Computed values

We ran PBEsol on cubic copper in Fm-3m (in tension along [211], other stresses relaxed) and found that its true stress at 1% tensile strain is 1.60 GPa, its true stress at 2.5% tensile strain is 3.96 GPa, its true stress at 5% tensile strain is 7.40 GPa and its true stress at 7.5% tensile strain is 10.2 GPa.
We ran RPBE on cubic metallic silver in Fm-3m (in tension along [111], other stresses relaxed) and found that its true stress at 1% tensile strain is 0.85 GPa, its true stress at 2.5% tensile strain is 2.10 GPa, its true stress at 5% tensile strain is 4.04 GPa and its true stress at 7.5% tensile strain is 5.68 GPa.